Simulation summary

We ran GGA-PBE on Sc6In2GaN9 in P-31m and found that its ΔE_mix vs. P-3m1 Sc2GaN3 and P-3m1 Sc2InN3 is 10.41 meV atom⁻¹.